Calculated properties

When Re on the In site in VInO4-V (1 in 4) is calculated with r2SCAN (remark: doubtful), the substitutional energy is 1.31 eV.
When the (0001) surface of CuZnAs (space group P-3m1) (7.2 Å film) is calculated with r2SCAN, the surface formation energy is 0.44 J/m2.